Calculations on As_Ga in β-gallium sesquioxide (octahedral Ga site, charge +2, no free-carrier scattering, 1e20 defects/cm³, averaged over directions) with PBEsol (partly with r²SCAN force constants) + T-matrix and Boltzmann transport (remark: the same calculation in r2SCAN missed its lab check on dopants that give free carriers; the defect's scattering is probably a little low; probably a little high, from the phonon mesh) yield a relative decrease in lattice thermal conductivity κL at 300 K of 7.4 % and a defect-induced thermal resistivity at 300 K of 4.7 m K/kW.

With CCSD(T)//ωB97X-D3(BJ), we obtain for the gas-phase ion-pair process e⁻ + H₃PO₄ → PO(OH)₂⁺ + OH⁻ + e⁻ (parent molecule: phosphoric acid) (remark: not checked against measurements) a thermodynamic threshold (T = 0 K) of 11.48 eV.

With optB88-vdW//rev-vdW-DF2, we obtain for the reaction cyclo[C(CH₂CH₃)CH₂CH₂CH₂CH]* → cyclo[C(CH₂CH₃)CH₂CH₂CHCH]* + H* on Al-terminated RuAl(100) (remark: not checked against measurements) a reaction energy for separately adsorbed reactants and products of 0.13 eV.

With DFT-PBEsol, we obtain for Pt at the Σ3 (112)[1-10] symmetric tilt grain boundary in bcc Mo (one solute atom per 0.73 nm²) (remark: only its sign in r2SCAN was checked against measurements) a solute-induced change in the work of separation per solute atom in the Rice-Wang model, lowest-energy site on either fracture surface (negative = embrittling) of -0.64 eV.